First-principles data

crystal & space group & functional & result \\
\hline
Zr$_{10}$MnSb$_{5}$ & I422 & DFT (r2SCAN) & principal component of the electric field gradient at the manganese site 4.62 ×10²¹ V/m²; asymmetry parameter η of the Mn EFG tensor 0.00; absolute value of eQV_zz/h at the manganese nucleus 36.9 MHz; position of the highest-frequency peak in the manganese NQR spectrum 11.1 MHz \\
Y2TiIr3 & P63/mmc & DFT (r2SCAN) & d$_{NN}$(Ti–Ir) 2.60 angstrom; d$_{NN}$(Y–Ir) 2.96 angstrom \\